## Zn$_{6}$SSe$_{5}$ (P3m1)
GGA-PBE results
directionally averaged hole effective mass (harmonic mean): 0.283 m_0

## In$_{2}$Ca (P6$_{3}$/mmc), +2.4% biaxial strain parallel to (0001)
r²SCAN results
V/N: 28 Å^3/atom

## MgO (Fm-3m)
PBE+D3 results
electron effective mass: 0.35 m_0

## Cu$_{2}$Co (Fm$\bar{3}$m)
optB88-vdW results
remark: doubtful: the average over energy may be far from the value at the Fermi level itself, and can even change the other way
DOS near E$_{F}$ (about ±0.2 eV): 1.798 states/eV per atom